Calculated properties

Compound, System, Functional, Remark, C_Q(¹⁷O) [MHz]
low-density a-InGaZnO4 (ρ = 5.24 g/cm³), "O atom (bonded to 2 In and 1 Ga; 2.94 Å from the defect) at interstitial H (charge -1; as a hydroxyl; nearest metals Zn at 2.7 Å, In at 2.7 Å, Ga at 3.0 Å, Ga at 3.1 Å and In at 3.2 Å)", LAK on r2SCAN geometries, "such values missed their lab check; a learned potential made the glass; metals trap two of the electrons, and in HSE06 such forms are almost never as stable as charge +1; includes a lasting rearrangement of the glass", 4.73